Calculated properties

| compound | symmetry | system | functional | remark | result |
|---|---|---|---|---|---|
| wurtzite GaN | P63mc | Be on Ga's site next to S on N's site, charge 0, Cs symmetry, local vibrational mode: the 5th highest of 5, mostly of atoms other than the defect's Be, in a phonon gap | r²SCAN | its lab check passed, but had no case like this | isotope shift of the harmonic wavenumber (³⁴S in place of ³²S at an S 2.14 Å from the defect's Be) -4.6 cm-1 |
| ordered Hf₀.₅Zr₀.₅O₂ | Pc, #7 | F-on-O substitution next to a F-on-O substitution, polar orthorhombic phase, Hf and Zr in alternate (001) planes, charge -1, spin 1/2, on the O site with 1 Hf and 2 Zr at a mean 2.11 Å and the O site with 1 Hf and 2 Zr at a mean 2.11 Å, about C1 symmetry, nucleus: O with 2 Hf at 2.04 to 2.07 Å and 2 Zr at 2.18 to 2.83 Å, 2.18 Å from the atom with the most spin | DD-PBE0 on HSE06 geometries | this charge is never the stable one | isotropic ¹⁷O hyperfine coupling a -6.32 MHz; axial ¹⁷O hyperfine coupling b (A∥ = a + 2b) -5.73 MHz; quadrupole coupling eQVzz/h of ¹⁷O 1.68 MHz; net spin on the atom (in its Voronoi cell) 0.070 electrons |
| intermediate species in the vapor-phase ligand exchange of PtH₃F₃ with SiH₄ producing PtH₄F₂ and SiH₃F | - | triplet, whose only reacting bonds are the old Pt-F and the new Si-F | ωB97X-D3(BJ) | - | Pt-F distance (bond that the reaction breaks) 2.33 Å; Pt-F Mayer bond order (bond that the reaction breaks) 0.09; Si-H distance (bond that the reaction breaks) 4.92 Å; Si-H Mayer bond order (bond that the reaction breaks) 0.00; Pt-H distance (bond that the reaction forms) 3.77 Å; Pt-H Mayer bond order (bond that the reaction forms) 0.00 |
| all-amorphous Al₂O₃-on-InGaZnO₄ stack | - | O atom (bonded to 3 Al at 1.80 to 1.90 Å; 2.8 Å from the defect's centre; 1.0 Å into the amorphous Al2O3 from the interface) at an O vacancy with added F (charge +1; 0.9 Å into the amorphous Al2O3 from the interface) in a stack | HSE06 | one small model of the interface; includes a wider rearrangement of the stack; atoms move off their sites | intrinsic-atomic-orbital (IAO) charge of O (ground state) -0.88 e |
| adsorbate-free monoclinic ZrO₂(001) surface | - | ordered monolayer of the carboxylic acid C5H10O2 (R-COOH → RCOO* + H*, R = butyl, H* on a surface anion), 2.48 molecules per nm², 2 per cell | BEEF-vdW on rev-vdW-DF2 geometries | this kind of calculation missed its lab check; such changes were mostly too negative; the surface may rebuild to a lower form; includes a rearrangement of the surface | change in work function on coating (the step in the vacuum level, with no band bending) -1.42 eV |
| HfO₂:Ba (Pca2₁, 6.25% cation-site substitution, 3.12% of O sites vacant for charge balance) | - | (111) film at 0% biaxial strain, one quasi-random Hf30Ba2O62 cell, uniform polarization reversal with oxygen crossing the cation planes, through Pbcm | GGA-PBEsol | not checked against measurements | switching barrier 137.0 meV per formula unit; energy of the reversed state relative to the start, with the dopants left in place 0.0 meV per formula unit; spontaneous polarization (half the charge switched along c) 61.6 μC/cm² |
| SnO₂ (P42/mnm) doped on the O site at an atomic ratio S/(S + O) = 1.04% (5.7×10²⁰ cm⁻³) | - | periodic array of neutral dopants, at the undoped r2SCAN lattice, site symmetry m, no spin-orbit coupling | r²SCAN | not checked against measurements | theoretical band gap of the undoped host 1.787 eV |
| a-Ga-Zn-O (cation ratio Ga:Zn = 1:5) | - | Zn atom (bonded to 4 O at 1.90 to 2.00 Å), defect-free, quenched sample 3 | HSE06 on r2SCAN geometries | such values missed their lab check; a learned potential made the glass | quadrupole coupling C_Q of ⁶⁷Zn -19.4 MHz |